First-principles data

DFT-r2SCAN predicts that tetragonal BaTb2PdO5 in P4/mbm has a ΔEf of -2.98 eV per atom.